Within r²SCAN+rVV10, a single W adatom on Cu(100) with Pt in a quarter of its top layer (remark: not checked against measurements; a lower route may have been missed; a lower site may have been missed; the adatom is metastable, as it's lower once it enters or rearranges the surface; functionals disagree on its spin; the added element's arrangement is assumed) is found to have a hopping diffusion barrier in the easiest direction of 0.763 eV and a barrier for exchange with a surface atom of 0.457 eV.

An O atom (bonded to 2 In and 2 Zn; 3.45 Å from the defect) at an O vacancy holding one H (charge +1; as H on metal; the missing O was bonded to 1 In and 3 Zn; nearest metals Zn at 1.7 Å, In at 1.9 Å, Zn at 2.2 Å, Zn at 2.7 Å and In at 3.3 Å) in amorphous In-Zn oxide (In:Zn = 1:2) was studied in HSE06 on r²SCAN geometries (remark: such values missed their lab check; a learned potential made the glass), where its quadrupole coupling C_Q of ¹⁷O equals -3.06 MHz.